First-principles data

Compound & Case & Theory & Remark & Result \\
\hline
β-Si3N4(0001) with 6.0 OH and 6.0 NH per nm² & etch step (*N)SiF3 + HF(g) + H2O(g) → *NH + H2O(g) + SiF4(g) (HF breaking the last Si-N back bond, with H2O as the proton's relay; once the site has reacted with 2 HF), 1.50 nm² cell & rev-vdW-DF2//r2SCAN+rVV10 & not checked against measurements; the adsorbed state has already changed a bond; the reference surface relaxed to a lower form; the surface is metastable, as it has a lower form & coadsorption energy E$_{coads}$ of both reactant molecules (negative = bound) -1.20 eV \\
hydroxylated α-quartz SiO$_{2}$(0001) surface with a geminal silanol density of 9.7 OH/nm² & etch step (*O)2Si(OH)2 + HF(g) + MeOH(g) → (*O)2SiF(OH) + CH3OH(g) + H2O(g) (HF replacing OH, with MeOH as the proton's relay), simulation cell with a 1.44 nm² cross-section parallel to the surface & ωB97M-V//r2SCAN+rVV10 & not checked against measurements & coadsorption energy of the two molecules before reaction (negative = bound) -0.98 eV; ΔE (separated reactants → separated products) 0.00 eV; E$_{rxn}$ at the best site found, isolated reactants to isolated products -0.09 eV; final-state energy before desorption, relative to the separated reactants -0.91 eV; total desorption energy of both gaseous products 0.91 eV \\
OH-passivated Si(111) with one OH per outermost Si atom & etch step (*Si)3Si(OH) + HF(g) + HF(g) → (*Si)2SiF(OH) + *SiH + HF(g) (HF breaking the Si-Si back bond, with a second HF as the proton's relay), computational cell spanning 1.15 nm² in the surface plane & HSE06-D3(BJ)//r2SCAN+rVV10 & not checked against measurements & coadsorption energy E$_{coads}$ of both reactant molecules (negative = bound) -1.52 eV; ΔE$_{rxn}$ with reactants and products at infinite separation -0.40 eV; ΔE$_{r}$ for the most favorable site identified (isolated reactants → isolated products) -0.61 eV; adsorbed product complex energy with respect to the isolated reactants -0.84 eV \\
monoclinic ZrO$_{2}$($\bar{1}$11), hydroxylated, with 2.3 terminal and 2.3 μ-OH and 2.3 H$_{2}$O per nm² & etch step *Zr + *OH + HF(g) + H2O(g) → *Zr-F + H2O(g) + H2O(g) (HF turning OH into H2O, with H2O as the proton's relay), computational cell spanning 1.33 nm² in the surface plane & HSE06-D3(BJ)//r2SCAN+rVV10 & not checked against measurements & coadsorption energy E$_{coads}$ of both reactant molecules (negative = bound) -1.56 eV; ΔE$_{rxn}$ with reactants and products at infinite separation -0.25 eV; ΔE$_{r}$ for the most favorable site identified (isolated reactants → isolated products) -0.47 eV; adsorbed product complex energy with respect to the isolated reactants -2.05 eV \\
GaN(0001) with a mixed termination of 75% Ga–NH$_{2}$ and 25% Ga–NH$_{3}$ & etch step *Ga + *NH2 + HF(g) + H2O(g) → *Ga-F + H2O(g) + NH3(g) (HF turning NH2 into NH3, with H2O as the proton's relay), simulation cell with a 1.05 nm² cross-section parallel to the surface & RPBE//r2SCAN+rVV10 & not checked against measurements; the polar slab has an unscreened field & coadsorption energy of the two molecules before reaction (negative = bound) -0.46 eV; ΔE (separated reactants → separated products) -1.54 eV; final-state energy before desorption, relative to the separated reactants 1.09 eV \\
H-covered Si$_{0.5}$Ge$_{0.5}$(100) surface (2×1, 1 H on each dimer atom) & etch step (*Si)2Si(OH)2 + H2O(g) + H2O(g) → (*Si)Si(OH)3 + *SiH + H2O(g) (H2O breaking the Si-Si back bond, with a second H2O as the proton's relay; once the site has reacted with 1 H2O), reacting Si initially bonded to two O (1.64, 1.65 Å) and two Si (2.36, 2.36 Å), breaking the 2.36 Å bond, cell area 1.22 nm² & HSE06-D3(BJ)//r2SCAN+rVV10 & not checked against measurements; one random arrangement of the alloy & coadsorption energy E$_{coads}$ of both reactant molecules (negative = bound) -1.04 eV; ΔE$_{rxn}$ with reactants and products at infinite separation -0.69 eV; ΔE$_{r}$ for the most favorable site identified (isolated reactants → isolated products) -0.77 eV; adsorbed product complex energy with respect to the isolated reactants -0.98 eV; desorption energy E$_{des}$ of the volatile product 0.29 eV \\
a-Si$_{2}$N$_{2}$O (1.7 NH$_{2}$ nm⁻², 3.4 OH nm⁻², 3.4 NH nm⁻²) & etch step (*N)(*O)2Si(NH2) + HF(g) + NH3(g) → (*O)2SiF(NH2) + *NH + NH3(g) (HF breaking the Si-N back bond, with NH3 as the proton's relay), at the Si atom initially bonded to two O (1.63, 1.64 Å) and two N (1.71, 1.72 Å), 1.72 Å bond cleaved, 1.18 nm² surface cell & RPBE//r2SCAN+rVV10 & not checked against measurements; a proton is already shared or passed in the adsorbed state; one patch of a glass that a learned potential made; one site of one small amorphous model; other bonds change too; the surface is metastable, as it has a lower form & coadsorption energy E$_{coads}$ of both reactant molecules (negative = bound) -0.78 eV \\
fluorinated bixbyite Y$_{2}$O$_{3}$(111), with 9.3 F per nm² & etch step *YF3 + *O + HF(g) + H2O(g) → *YF3-F + *O-H + H2O(g) (HF splitting its H-F bond over YF3 and O, with H2O as the proton's relay), computational cell spanning 1.94 nm² in the surface plane & RPBE//r2SCAN+rVV10 & not checked against measurements; the surface has many forms, and lower ones may exist & coadsorption energy E$_{coads}$ of both reactant molecules (negative = bound) -0.78 eV; ΔE$_{rxn}$ with reactants and products at infinite separation 0.18 eV; adsorbed product complex energy with respect to the isolated reactants -0.01 eV \\